Formula, Space group, Functional, Result
Rh4Zn3Si, I4/mmm, DFT-r2SCAN, Bader partial charge averaged over Rh sites -0.57 e; Bader partial charge averaged over Zn sites 0.50 e; Bader partial charge averaged over Si sites 0.79 e
RbCeHgSe3, "Cmcm, no. 63", r²SCAN+rVV10, electron mass parallel to the a-axis 0.23 m0; me* along c 0.27 m0; electron effective mass along [010] 0.42 m0
Cu6TeSe2, "C2/c, no. 15", r²SCAN shifted to the HSE06 gap, RI (long-wavelength limit) 3.90; ε_inf 15.2; index of refraction at 589 nm 4.44; optical anisotropy Δn in the long-wavelength limit 0.164; birefringence (λ = 589 nm) 1.102; photon energy at which the direct absorption coefficient reaches 1 μm⁻¹ 0.95 eV
V5Ge2B, I4/mcm, DFT-r2SCAN, ρλ figure of merit along the worst transport axis 19.3 ×10⁻¹⁶ Ω m²
SbOBr, C2/m, r²SCAN+rVV10, Bader partial charge averaged over Sb sites 1.83 e; Bader partial charge averaged over O sites -1.28 e; Bader partial charge averaged over Br sites -0.55 e
BaCoRuO5, "P-1, no. 2", DFT-HSE06, calculated Eg^dir 2.14 eV
InHTe, "C2/m, no. 12", r²SCAN+rVV10, calculated VBM–CBM gap 1.56 eV
Ca3AlO, "Pm-3m, no. 221", DFT-r2SCAN, Re(ε) at 633 nm 5.9; ε2 at 633 nm 5.4
Yb2WO6, P2/c, DFT-r2SCAN, W-site Vzz -28.6 ×10²¹ V/m²; W quadrupolar asymmetry parameter ηQ 0.30
K3Tb2DyO6, "C2/m, no. 12", DFT-r2SCAN, electron effective mass for density of states calculations 1.5 m0; CB effective density of states at 300 K 4.6e+19 per cm³; energy separation to the next conduction band 0.74 eV; effective mass (holes) 2.2 m0; valence-band density-of-states effective mass 4.2 m0; VB effective density of states at 300 K 2.1e+20 per cm³
NaYBr4, "P2/m, no. 10", r²SCAN+rVV10, shortest Y–Br distance 2.75 Å; shortest Na–Br distance 2.91 Å
Rb3Ce2SnS6, C2/m, r²SCAN+rVV10, Sn-site Vzz -0.45 ×10²¹ V/m²; Sn quadrupolar asymmetry parameter ηQ 0.32